Task: estimate the DFT (r2SCAN) result for tetragonal Ca2NiFeO4 (I4/mmm).
Answer: formation energy -2.23 eV per atom

Task: estimate the PBEsol+U+V (U and V by linear response) result for tetragonal Cs2CoF5 (P4/mmm) (element: Co).
Answer: largest moment of an atom by PBEsol+U+V 3.01 μB

Task: estimate the DFT (r2SCAN) result for La3Co2Os6B6 (Fmmm).
Answer: volume 13.6 Å³ per atom

Q: What does r2SCAN+U give for monoclinic Tl2VF6 (C2/m) (remark: the magnetic order is undecided)?
A: The magnetic moment is 0.11 μB per atom.

Q: What does hybrid DFT (HSE06) give for Cs3Ag3Sb2 (R-3m)?
A: The theoretical least direct gap is 1.96 eV and the density is 5.18 g/cm³.

Q: What does HSEsol give for hexagonal KSnSb (P63mc)?
A: The magnetic moment is 0.00 μB per atom.

Q: What does DFT (r2SCAN) give for CsInBr2 (Amm2)?
A: The density is 4.49 g/cm³, the energy above competing phases is 50 meV/atom and the cohesive energy is 2.80 eV/atom.

Q: What does DFT (r2SCAN) give for tetragonal AlGeSbO6 (P42nm)?
A: The shear modulus is 140.1 GPa and the Young's modulus is 351 GPa.

Task: estimate the DFT (r2SCAN) result for tetragonal Ca2FeN2 (I4/mmm).
Answer: largest atomic moment 2.82 μB, magnetisation 0.00 T, size of the spin polarisation at Fermi level 0.0 % and lead of parallel spins over the best other order -12.5 meV per magnetic atom

Q: What does r2SCAN+U give for Cs2CdMnCl6 (P4/mmm)?
A: The volume is 28.0 Å³ per atom.

Q: What does DFT (r2SCAN) give for monoclinic CsMoP2S7 (C2)?
A: The density is 2.89 g/cm³, the energy above competing phases is 65 meV/atom and the cohesive energy is 3.72 eV/atom.

Task: estimate the DFT (r2SCAN) result for cubic ReCo2Be20 (Fd-3m).
Answer: density 4.08 g/cm³, energy above competing phases 14 meV/atom, cohesive energy 4.17 eV/atom and states at Fermi level 0.24 per eV per atom

Q: What does PBE0 give for monoclinic SrAlSiN3 (P21)?
A: The band gap by PBE0 is 5.35 eV.

Task: estimate the r2SCAN+rVV10 result for rhombohedral Rb5(AsO4)(ClO4)2 (R3m).
Answer: volume 18.3 Å³ per atom

Q: What does DFT (r2SCAN) give for rhombohedral Ta7Os2Sn (R-3m)?
A: The density is 16.99 g/cm³, the energy above competing phases is 114 meV/atom, the cohesive energy is 7.72 eV/atom and the states at Fermi level is 0.40 per eV per atom.

Task: estimate the DFT (r2SCAN) result for AcHfTaO6 (P312).
Answer: density 8.41 g/cm³ and cohesive energy 7.47 eV/atom